Formula; Symmetry; Theory; Bulk modulus K [GPa]
AgBGeO4; I-4; PBEsol; 102
cubic BeS₄Zn₃; P4̄3m; PET-OMat-S (machine-learned potential); 74
trigonal AgAu₂Ga₂; P3̄m1; PET-OMat-S (machine-learned potential); 77
tetragonal AlCu₂ScSe₄; I4̄2m; PET-OMat-S (machine-learned potential); 62
Ti2NbAl5; Pmmm; MACE-MPA-0 (machine-learned potential); 135
TaNbRu4Rh2; P4/mmm; PBEsol; 297
tetragonal Cu₂LuO₂ScSe₂; P4mm; PBEsol; 98
tetragonal Ge₃RhY; I4mm; HSE06; 112
triclinic AuBr₆Zr; P1̄; rVV10; 25
hexagonal AlC₂Nb₂Zr; P6₃/mmc; PBEsol; 195
TiCrRu5Ir; Amm2; PET-OMat-S (machine-learned potential); 247
monoclinic Br₄HgPb₂; C2/m; PET-OMAD-S (machine-learned potential); 8
orthorhombic N₂Nb₂RuTi; Imm2; SevenNet-0 (machine-learned potential); 221
orthorhombic BiNi₆Sb; Cmmm; PBEsol; 177
monoclinic Ag₃Pd₂; C2/m; PBEsol; 150
tetragonal As₂CsMg₄P; P4/mmm; vdW-DF-cx; 31
monoclinic Se₂Si; Cc; PBEsol; 20
cubic MoNi₂; Fd3̄m; PBEsol; 271
tetragonal Hf₂Sn; I4/mcm; PBEsol; 123
tetragonal CdMgO₄Zn₂; I4̄2m; PBEsol; 127
hexagonal Ag₂GaInTi₂; P6̄m2; PET-OMAD-S (machine-learned potential); 108
tetragonal FH₂MgRb; P4/mmm; WC; 43
triclinic CdMgTe₅Zn₃; P1; r2SCAN; 45
MgZn2SbAs; C2/m; SevenNet-0 (machine-learned potential); 51